Calculated properties

1. SiO2 on the polar faces of Al0.25Ga0.75N, N atom (bonded to 4 Ga at 1.94 to 1.95 Å; 5.8 Å into the Al0.25Ga0.75N from the interface at the N face (000-1) of Al0.25Ga0.75N) in a stack: HSE06 (remark: one small model of the interface) intrinsic-atomic-orbital (IAO) charge of N (ground state) -0.86 e
2. gas-phase oxidative addition Ir(hfac)(CO)2 + H2 → IrH2(hfac)(CO)2, hfac: hexafluoroacetylacetonate: ωB97M-V//ωB97X-D3(BJ) Eckart tunneling factor at the highest transition state (100 °C) 1, Eckart tunneling factor at the highest transition state (200 °C) 1, Eckart tunneling factor at the highest transition state (300 °C) 1, Eckart tunneling factor at the highest transition state (400 °C) 1
3. a parallel bilayer of WSe2 midway between AbA BcB and AbA CaC stacking, sites lettered from the bottom, anions in capitals, doped by two symmetric gates, carriers at 300 K, atoms held fixed: r2SCAN+rVV10 (remark: not checked against measurements) electronic free energy relative to AbA BcB stacking with 3×10¹³ electrons per cm² 14.24 meV per unit cell
4. hydroxylated monoclinic HfO2(-111) surface (2.3 terminal OH/nm², 2.3 bridging OH/nm²), Hf atom (in C2H6HfO2; bonded to 2 O, and to 3 O of the surface) of the adsorbed product of the step O-H* + O-Hf(OMe)3* → (O)2Hf(OMe)2* + MeOH (earlier: Hf(OMe)4 monomer binds at O-H and loses OMe as MeOH), adsorption density 0.76 nm⁻²: r2SCAN ΔSCF on r2SCAN+rVV10 geometries (remark: its lab check passed, but had no case like this; its calibration, in a metal, may not carry over; the product may have lower forms; less sure for a transition metal in a compound) core-level Hf 4f7/2 binding energy (from the vacuum level of the adsorbate-free surface, calibrated to one measured line) 21.09 eV
5. shorted MIM structure with iridium-terminated IrAl(001) plates and a (001)-oriented P4mm KNbO3 insulator, 17 cation planes thick, ending in NbO2, CsCl-type IrAl strained to fit the film, abrupt single-domain model, at the interface that the polarization points toward: r2SCAN+rVV10 (remark: not checked against measurements; the electrode is strained by up to 6.1%) distance from the film's outermost cations to the electrode's first plane 1.99 Å, buckling of the electrode's first plane 0.00 Å, Bader charge of the nearer half of the electrode -0.22 e/nm², mean Bader charge of the film's outermost O -1.15 e, greatest height of the film's O beyond its outermost cations -0.11 Å
6. the reaction Ti(CH3CH(CH3)O)2(NH)* + H* → Ti(CH3CH(CH3)O)(NH)* + CH3CH(CH3)OH* on N/Ti-terminated TiN(100): RPBE//rev-vdW-DF2 (remark: this method puts whole depositions too far uphill) reaction energy (each species adsorbed separately) 1.19 eV
7. HfZrO4 [Pc], polar orthorhombic phase, Hf and Zr in alternate (001) planes, atom: O with 2 Zr at 2.04 to 2.16 Å and 1 Hf at 2.13 Å: r2SCAN ΔSCF (remark: such values missed their lab check) core-level O 1s binding-energy shift (relative to the mean over O's sites in the perfect crystal) -0.22 eV
8. dried amorphous SiO2, with strained, exposed Si and 1.4 free OH per nm², C atom (bonded to 2 H and 2 C) of intact adsorbed Si(nPr)(OMe)3, coverage 0.69 per nm²: r2SCAN+rVV10 (remark: one small patch, and a learned potential made the glass; the surface is metastable, as it has a lower form) bond length C-H 1.10 Å, shortest bond length C-C 1.52 Å, longest bond length C-C 1.53 Å, height above the adsorbate-free surface's top heavy atom 1.7 Å
9. amorphous InGaZnO_x (In/Ga/Zn molar ratio 1/3/6), O atom (bonded to 1 Ga and 3 Zn; 3.28 Å from the defect) at an O vacancy holding two H (charge +2; as one H on metal and a hydroxyl; the missing O was bonded to 1 In, 1 Ga and 2 Zn; nearest metals Ga at 1.9 Å, Zn at 2.0 Å, Zn at 2.2 Å, In at 3.1 Å and Ga at 3.5 Å): r2SCAN (remark: such values missed their lab check; a learned potential made the glass) quadrupole coupling C_Q of ¹⁷O 3.90 MHz, field-gradient asymmetry η 0.87
10. WO3 [P21/c], Ge on W's site: HSE06 (remark: this charge state isn't settled) distance from the Ge atom to its nearest neighbour, O (charge -3) 1.78 Å, displacement of the Ge atom from the lattice site (charge -3) 0.09 Å
11. amorphous InGaZnO4 (cooled at 270 K/ps), O atom (bonded to 1 In and 2 Ga; 2.28 Å from the defect) at interstitial H (charge -1; as H on metal; nearest metals Ga at 1.7 Å, Ga at 1.8 Å, Ga at 2.5 Å, In at 2.8 Å and Ga at 3.2 Å): LAK on r2SCAN geometries (remark: such values missed their lab check; a learned potential made the glass; usually not the lowest form at this charge; includes a lasting rearrangement of the glass) quadrupole coupling C_Q of ¹⁷O 4.95 MHz
12. intergranular Cl in bcc Mo (Σ19 (116)[1-10] symmetric tilt boundary), interstitial, 1.63 solute atoms/nm²: LAK + Landauer transport (remark: the same calculation in r2SCAN missed its lab check on pure metals' clean boundaries; may not be converged) specific resistance added to the clean boundary's 0.086 fΩ m², specific resistance 0.983 fΩ m², mean electron reflection probability 53.9 %, Landauer conductance per area 0.5485 ×10¹⁵ S/m²
13. Mo_Si substitutional defect at the coincidence-site interface of tetragonal-phase MoSi2(110) and N-terminated WC-structured TaN(0001), one antisite atom per 0.71 nm², 4:9 coincidence of surface cells, 0.1° rotation, TaN strained by 2.8% and 2.5%: RPBE (remark: the same calculation in r2SCAN missed its lab check; an idealized interface, with no sites tried inside the TaN; the fracture surfaces are metastable) Rice-Wang change in the work of separation per antisite atom (negative if embrittling) (antisite atom on the MoSi2 fracture surface) -0.35 eV
14. an isolated pair of neutral S and Fe atoms, lowest electronic state found, spin-unrestricted: scalar-relativistic Hartree-Fock (remark: unlike r2SCAN's) net number of unpaired spins (1 Å apart) 4
15. the reaction CH3* → CH2* + H* on Al-terminated RuAl(100) precovered with 7.4 CH3 per nm², 1.07 nm² cell: harmonic transition-state theory on optB88-vdW//rev-vdW-DF2 (remark: the same calculation in rev-vdW-DF2 missed its lab check on clean surfaces' barriers; the layer rearranges into a higher form than its reference, and a lower one may exist) log10 of the forward rate constant in s⁻¹ (200 °C) -2.4, log10 of the forward rate constant in s⁻¹ (300 °C) 0.3, log10 of the forward rate constant in s⁻¹ (400 °C) 2.2
16. one Al atom on free-standing monolayer 1T-HfS2 with one S vacancy in the upper face: r2SCAN+rVV10 (remark: this method missed its lab check) binding energy (at its deepest site, against the free atom, positive if bound) 2.70 eV, energy relative to the free atom (at the transition state for passing through) -0.42 eV, energy relative to bulk Al (at its deepest site) 1.03 eV, energy relative to bulk Al (at the transition state for passing through) 3.32 eV, energy relative to an adatom on the pristine sheet (at its deepest site) -0.35 eV, energy relative to an adatom on the pristine sheet (at the transition state for passing through) 1.93 eV
17. amorphous HfO2 between Ti3AlC(001) electrodes, O atom (bonded to 1 Si at 1.65 Å and 2 Hf at 2.04 to 2.15 Å; bonded to the added Si; 4.6 Å into the amorphous HfO2 from the electrode's outer plane) at Si on Hf's site (3.2 Å into the amorphous HfO2 from the electrode's outer plane) in a stack: r2SCAN ΔSCF (remark: atoms' shifts narrowly missed their lab check; one small model of the interface; the stack's own moments are left out; the oxide's binding energies are probably too high) core-level O 1s binding energy (from the Fermi level, calibrated to one measured line) 532.60 eV
18. hexagonal La2O3 [P-3m1], manganese dopant on a lanthanum site, μ_tot(q = +1) = 3 μB, μ_tot(q = 0) = 4 μB, q = +1 in a metastable atomic configuration: HSE06 (remark: one charge is never the lowest (negative U); may be a broken-symmetry spin state; such energies were too low in their lab check) vertical emission energy if radiative (electron capture at charge +1) 3.47 eV
19. gaseous ScCl3(PH3), name: trichloro(phosphine)scandium: ωB97M-V without VV10//ωB97X-D3(BJ) (remark: not checked against measurements) mean static electronic polarizability 15.4 Å³
20. Co(CO)3(NO) on the 2×1 reconstructed Si(100) surface terminated by one Cl per dimer atom, molecular adsorption, coverage 0.85 nm⁻²: ωB97M-V//r2SCAN+rVV10 (remark: not checked against measurements) adsorption energy (negative if bound) -0.33 eV
21. wurtzite MgO, space group P63/mmc, zero stress: r2SCAN+rVV10 (remark: not checked against measurements; the wurtzite cell's phonons weren't tested) mean bond length of Mg 2.032 Å, effective coordination number of Mg 4.9
22. O-vacancy defect near the interface of an amorphous Al2O3 film on amorphous InGaZn4O7, 3.7 Å from interface 1 in a-InGaZn4O7, coordinated by 1 In and 3 Zn: HSE06 (remark: one site in one model) net spin moment (charge state 0) 0.00 μB, shortest distance across the vacancy, Zn-In (charge state 0) 2.62 Å
23. gaseous Ta(NEt2)⁻, quartet, anion of: (diethylamido)tantalum: ωB97X-D3(BJ) Ta-N distance 2.014 Å
24. an isolated pair of neutral O and Ar atoms, lowest electronic state found, relative to the separate atoms: scalar-relativistic CCSD(T) (remark: not checked against measurements) interaction energy (0.1 Å apart) 10680.3 eV, interaction energy (0.125 Å apart) 7504.6 eV, interaction energy (0.15 Å apart) 5546.4 eV, interaction energy (0.2 Å apart) 3295.7 eV, interaction energy (0.25 Å apart) 2082.2 eV, interaction energy (0.3 Å apart) 1380.3 eV
25. amorphous InGaZnO_x (In/Ga/Zn molar ratio 3/1/1), O atom (bonded to 2 In and 2 Zn; 3.29 Å from the defect) at interstitial H (charge +1; as a hydroxyl; nearest metals Zn at 2.4 Å, Zn at 2.4 Å, In at 2.6 Å, Zn at 2.8 Å and Zn at 2.9 Å): LAK on r2SCAN geometries (remark: such values missed their lab check; a learned potential made the glass) quadrupole coupling C_Q of ¹⁷O -1.62 MHz
26. reactant-side complex in the gas-phase protolytic ligand exchange MoCl4 + CH3CH(CH3)OH → Mo(CH3CH(CH3)O)Cl3 + HCl, triplet state: r2SCAN-D4//ωB97X-D3(BJ) (remark: not checked against measurements) enthalpy at 298 K relative to the separated reactants -77.2 kJ/mol
27. filled skutterudite SrRu4Sb12, r2SCAN-relaxed structure: r2SCAN + spin-orbit coupling mean Fermi velocity 2.63 ×10⁵ m/s
28. nitrogen-on-oxygen substitutional defect in amorphous indium-gallium-zinc oxide (In:Ga:Zn molar ratio of 1:4:1), O site originally coordinated by three Ga at 1.82, 2.03 and 2.18 Å and one In at 2.34 Å: HSE06 (remark: a learned potential made the glass; not checked against measurements, and a related check on crystals missed; the RPA puts such levels lower in energy; one site in one model) transition level below conduction band (+1/-1) 1.47 eV
29. diamond-cubic Ge [Fd-3m], pair made of a monovacancy and oxygen in an interstitial position, at the measured lattice, charge -1, spin 1/2, about Cs symmetry, nucleus: Ge with 3 Ge at 2.46 to 2.55 Å, with the most spin: DD-PBE0 on HSE06 geometries (remark: probably depends on the cell's size; sensitive to the k-mesh; the isotropic part lacks core polarization) isotropic ⁷³Ge hyperfine coupling a -179 MHz, axial ⁷³Ge hyperfine coupling b (A∥ = a + 2b) -6.32 MHz
30. amorphous ternary oxide containing indium and gallium in a mole ratio of 3 to 1, In atom (bonded to 5 O at 2.13 to 2.24 Å), defect-free, melt-quenched sample 4: HSE06 on r2SCAN geometries (remark: such values missed their lab check, which had only other elements; a learned potential made the glass) quadrupole coupling C_Q of ¹¹⁵In 223 MHz
31. aqueous [Ru(NH3)4(H2O)2]³⁺, octahedral, doublet: B3LYP-D4/C-PCM with no outer waters O-H bond length of the most positive H 0.973 Å, zero-point energy 549.4 kJ/mol, coordination number of Ru 6
32. polar orthorhombic (Pca21) Hf0.5Zr0.5O2 with Y on 6.25% of the cation sites and compensating vacancies on 1.56% of the O sites, (111) film at -3% biaxial strain, one quasi-random Hf15Zr15Y2O63 cell, single domain, axis 1 the long one and 3 along the polarization as counted from fluorite: r2SCAN (remark: not checked against measurements) elastic constant C44 82 GPa, elastic constant C55 78 GPa, elastic constant C66 119 GPa